Calculations on a Ge vacancy near the Al2O3/Ge(001) interface (4-fold Ge-coordinated site in Ge, 3.3 Å away from interface 1, where the upper Ge(001) face meets Al2O3) with HSE06 (remark: one site in one model; one charge is only metastable; includes a wider rearrangement of the stack; its rebonding leaves an atom further out short of a bond; not converged with the cell's size; this method missed its lab check; includes rebonding) yield an ε_vert(+1→0) − EV(Ge) of -0.01 eV, a Franck-Condon shift in the final state of the +1 → 0 charge transition of 0.32 eV and a ΔQ between the relaxed geometries of charge states +1 and 0 of 3.7 amu^½ Å. With HSE06, we obtain for H_i close to the Ge(001)–GeO2 boundary (within amorphous GeO2, 0.3 Å off interface 1, attached to 1 O in charge state q = +1, to 1 Ge in charge state q = -1) (remark: one site in one model; one charge is only metastable; includes a wider rearrangement of the stack; the H stays a proton, with its electrons on the stack's own atoms; not converged with the cell's size; this method missed its lab check; includes rebonding) an ε_vert(0→+1) − EV(Ge) of -0.04 eV, a Franck-Condon shift in the final state of the 0 → +1 charge transition of 1.24 eV and a ΔQ between the relaxed geometries of charge states +1 and 0 of 28.5 amu^½ Å.